DFT results

Compound, Space group, Case, Theory, E_surf [J m-2]
Tl4SiCS6, P-1, (-112) surface, r²SCAN+rVV10, 0.25